DFT results

MgZn5O6 (P-4m2), Ga substituting for Zn (site 1 of 3), 1 in 20 | DFT-HSE06 | computed maximum bandgap in the neighbourhood of the Fermi energy: 2.255 eV | computed occupied-unoccupied gap: 0.000 eV
ScBiFe2O6 (Amm2) | r²SCAN+rVV10 (remark: not the ground state) | computed maximum bandgap in the neighbourhood of the Fermi energy: 1.272 eV | computed occupied-unoccupied gap: 1.272 eV
Zn3Se2Te (P3m1), neutral tellurium antisite on the selenium site (Te_Se) (site 1 of 2), 24-atom cell | DD-r²SCANH | computed maximum bandgap in the neighbourhood of the Fermi energy: 1.782 eV | computed occupied-unoccupied gap: 1.782 eV
GaAlSeS (P-3m1), neutral sulfur vacancy (V_S), 32-atom cell | r²SCAN+D3(BJ) (remark: doubtful: the cell, or its vacuum, may be too small for this result) | computed maximum bandgap in the neighbourhood of the Fermi energy: 1.133 eV | computed occupied-unoccupied gap: 1.133 eV
M-carbon (C) (C2/m) | DFT-r2SCAN | computed maximum bandgap in the neighbourhood of the Fermi energy: 3.670 eV | computed occupied-unoccupied gap: 3.670 eV; vs experiment: C (diamond II, Fd-3m): band gap = 5.47 eV
ZrIBr2 (Amm2), S substituting for Br (site 1 of 3), 1 in 16 | HSE06+D3(BJ) (remark: doubtful) | computed maximum bandgap in the neighbourhood of the Fermi energy: 0.746 eV
SrAg2S2 (P-3m1), lead dopant on a strontium site (Pb_Sr), 1 in 9 | DD-RSH-CAM | computed maximum bandgap in the neighbourhood of the Fermi energy: 2.607 eV | computed occupied-unoccupied gap: 2.607 eV
zinc-blende GaAs (F-43m), Sb substituting for Ga, 1 in 16 | r²SCAN+D3(BJ)-ATM | computed maximum bandgap in the neighbourhood of the Fermi energy: 0.418 eV | computed occupied-unoccupied gap: 0.000 eV; vs experiment: undoped GaAs (sphalerite, F-43m): band gap = 1.42 eV (298 K)
Mg2HgZnTe4 (P3m1), neutral magnesium vacancy (V_Mg) (site 2 of 2), 32-atom cell | mTASK | computed maximum bandgap in the neighbourhood of the Fermi energy: 1.637 eV | computed occupied-unoccupied gap: 0.000 eV
CuAuF5 (C2/c) | HSE12s | computed maximum bandgap in the neighbourhood of the Fermi energy: 4.605 eV | computed occupied-unoccupied gap: 4.605 eV | largest atomic spin magnetic moment: 0.878 Bohr magnetons
YTl2BiS4 (P2/m) | DFT-HSE06 | computed maximum bandgap in the neighbourhood of the Fermi energy: 1.387 eV | computed occupied-unoccupied gap: 1.387 eV
Sb4Se3Te3, silicon dopant on an antimony site (Si_Sb) (site 2 of 4) in a sheet, 1 in 8 | DFT-PBEsol (remark: doubtful: the moment doesn't fit the electron count, so bands are partly filled on this k-mesh) | computed maximum bandgap in the neighbourhood of the Fermi energy: 0.209 eV | computed occupied-unoccupied gap: 0.000 eV